First-principles data

| Compound | Case | Method | Remark | ¹¹⁵In quadrupolar coupling constant C_Q [MHz] |
|---|---|---|---|---|
| indium zinc oxide (amorphous, 1 In per 1 Zn) | In atom (bonded to 6 O; 2.81 Å from the defect) at interstitial H (charge -1; as a hydroxyl; nearest metals In at 2.3 Å, In at 2.7 Å, Zn at 2.8 Å, In at 2.8 Å and Zn at 3.0 Å) | HSE06 on r²SCAN geometries | such values missed their lab check, which had only other elements; a learned potential made the glass; it may ionize in a larger cell; metals trap two of the electrons, and in HSE06 such forms are almost never as stable as charge +1; includes a lasting rearrangement of the glass | 204 |
| indium gallium oxide (amorphous, 3 In per 1 Ga) | In atom (bonded to 5 O; 3.14 Å from the defect) at interstitial H (charge -1; as a hydroxyl; nearest metals In at 2.5 Å, In at 2.5 Å, In at 2.8 Å, In at 3.0 Å and In at 3.1 Å) | LAK on r²SCAN geometries | such values missed their lab check, which had only other elements; a learned potential made the glass; it may ionize in a larger cell; metals trap two of the electrons, and in HSE06 such forms are almost never as stable as charge +1; includes a lasting rearrangement of the glass | 288 |
| InGaZnO₄ (amorphous, low density, 4.75 g/cm³) | In atom (bonded to 6 O at 2.07 to 2.62 Å), pristine, quenched model 5 | LAK on r²SCAN geometries | such values missed their lab check, which had only other elements; a learned potential made the glass | 355 |
| amorphous In-Ga-Zn oxide (In:Ga:Zn = 4:1:1) | In atom (bonded to 5 O; to 6 O without the defect; 2.40 Å from the defect) at an O vacancy (charge 0; the missing O was bonded to 2 In and 2 Ga; nearest metals Ga at 1.5 Å, Ga at 1.7 Å, In at 2.3 Å, In at 2.4 Å and Ga at 3.4 Å) | LAK on r²SCAN geometries | such values missed their lab check, which had only other elements; a learned potential made the glass; the structure isn't a minimum in HSE06 | 250 |